Q: What does transition-state theory on r2SCAN+rVV10 give for the reaction [C2H3O2]* + Ru(acac)2(CO)2 → [C2H3O2]Ru(acac)2(CO)* + CO (Ru(acac)2(CO)2 = bis(acetylacetonato)dicarbonylruthenium) at a full inhibitor layer of acetic acid (bound by AcOH + OH* → C2H3O2* + H2O; 0.7 per nm²) on methyl-terminated amorphous SiO₂ with residual OH (2.8 Si-CH₃ and 1.4 OH per nm²), a model of SiOCH (10 Pa gas pressure, 1.45 nm² cell) (remark: not checked against measurements; crowded by its periodic images; one patch of a glass that a learned potential made; the slab may have a lower form; with estimated vibrations)?
A: The log₁₀ of the net reaction rate per surface site (s⁻¹) at 150 °C, side reactions ignored is -27.1, the log₁₀ of the net reaction rate per surface site (s⁻¹) at 250 °C, side reactions ignored is -22.5 and the log₁₀ of the net reaction rate per surface site (s⁻¹) at 350 °C, side reactions ignored is -19.4.

Q: What does transition-state theory on r2SCAN+rVV10 give for the reaction C2H3O2* + H2O → AcOH + OH* at a full inhibitor layer of acetic acid (bound by AcOH + OH* → C2H3O2* + H2O; 3.8 per nm²) on native-oxide model for ruthenium consisting of a disordered RuO₂ layer on Ru(0001) with 3.8 OH per square nanometre (10 Pa gas pressure, 1.57 nm² cell) (remark: this method missed its lab check on layers' densities and losses; a structure isn't fully relaxed; its electronic state is in doubt; one patch of a glass that a learned potential made; other bonds change too; the loss may only thin the layer; with estimated vibrations)?
A: The log₁₀ of the net reaction rate per surface site (s⁻¹) at 150 °C, side reactions ignored is -7.7, the log₁₀ of the net reaction rate per surface site (s⁻¹) at 250 °C, side reactions ignored is -3.3, the log₁₀ of the net reaction rate per surface site (s⁻¹) at 350 °C, side reactions ignored is -1.7 and the log₁₀ of the net reaction rate per surface site (s⁻¹) at 450 °C, side reactions ignored is -0.7.